Calculated properties

| compound | system | method | remark | coating-induced work function change [eV] |
|---|---|---|---|---|
| Ta(110) (clean surface) | ordered monolayer of the phosphonic acid C6H2F5O3P (R-PO(OH)2 → RPO3H* + ½ H2, R = pentafluorophenyl), 4.35 molecules per nm², 2 per cell | rev-vdW-DF2 | this kind of calculation missed its lab check; such changes were mostly too negative | -1.13 |